DFT results

transition-state theory on r2SCAN+rVV10 predicts that the reaction Si-CH3 + HBr → Si-Br + CH4 of one molecule with one Si-CH3 bond in hydrogenated amorphous silicon carbonitride (a-SiCN:H, 39 at.% H, Si36N22C28H54 cell) (at one 1.87 Å bond picked for a low product, with the attacked Si bonded to 2 N and 2 C, and the leaving C to 3 H and 1 Si at angles of 110°, 111° and 113° to the bond) (remark: not checked against measurements; the glass is a bond-switching model; no tunnelling or back reaction) has a log10 of the pre-exponential factor in s⁻¹ at 25 °C, including the zero-point contribution of 13.3, a log10 rate coefficient (s⁻¹, molecule already at the bond, 400 °C) of 9.1, a log10 of the reaction rate per bond in s⁻¹ at 400 °C, in equilibrium with the gas at 1 bar of -0.7, a log10 of the pre-exponential factor in s⁻¹ at 400 °C, including the zero-point contribution of 12.9, a log10 rate coefficient (s⁻¹, molecule already at the bond, 900 °C) of 10.6 and a log10 of the reaction rate per bond in s⁻¹ at 900 °C, in equilibrium with the gas at 1 bar of 2.0.